Crystal & Case & Method & Remark & Result \\
\hline
Xe + Bi system (two neutral atoms in free space) & lowest potential curve found, separated-atom asymptote set to zero & scalar-relativistic r²SCAN & not checked against measurements & interaction energy at a separation of 0.4 Å 9435.8 eV; interaction energy at a separation of 0.45 Å 6654.5 eV; interaction energy at a separation of 0.5 Å 4854.9 eV; interaction energy at a separation of 0.6 Å 2725.0 eV; interaction energy at a separation of 0.7 Å 1598.9 eV; interaction energy at a separation of 0.8 Å 990.0 eV \\
CHCHCCH adsorbed on Ru(10-11) & - & rev-vdW-DF2 & this method missed its lab check & formation energy (reference species: CH$_4$(g), H$_2$(g)) 2.92 eV \\
Sc/Ta co-substituted anatase TiO$_2$ with 2 Sc and 2 Ta on the Ti sublattice per 8 f.u. & lowest-energy arrangement identified, zero stress, space group P$\bar{1}$, ideal anatase cell setting with a ≤ b & PBEsol & the same calculation in r2SCAN+rVV10 missed its lab check & ω$_{soft}$ (E ∥ a) 53 1/cm; frequency of the soft mode polarized along b 115 1/cm; soft-mode frequency ω$_s$ in the c direction 115 1/cm; a-axis soft-mode contribution normalized to the a-axis ionic dielectric constant 0.23; Δε$_{soft}$/ε$_{ion}$ along b 0.49; proportion of the ionic dielectric response along c arising from the soft phonon 0.11 \\
an O vacancy in amorphous In-Ga-Zn oxide (In:Ga:Zn = 4:2:3) & 168-atom sample no. 4 & HSE06 & a learned potential made the glass; not checked against measurements & macroscopic migration barrier, highest saddle on the easiest long-range path minus deepest-site energy, q = +2 1.31 eV \\